DFT results

We ran PBEsol+U on N substituting for O (4-fold site) in NaUO3 [Pnma] (1 in 24) and found that its net magnetic moment of the simulation cell (spin only) is 9 Bohr magnetons and its maximum site-projected spin moment is 0.940 Bohr magnetons.

When Cd substituting for Cu in Ba3Sc2Cu2O5S2 [I4/mmm] (1 in 4) is calculated with LDA+U (remark: doubtful), the net magnetic moment of the simulation cell (spin only) is 0.373 Bohr magnetons and the maximum site-projected spin moment is 0.091 Bohr magnetons.